formula  space group  method  result
Ga₅AlSb₆  P3m1, no. 156  MACE-MPA-0 (machine-learned potential)  volume 29.8 Å³/atom
IrCuAl  P3m1  MACE-MPA-0 (machine-learned potential)  elastic modulus C44 62.09 GPa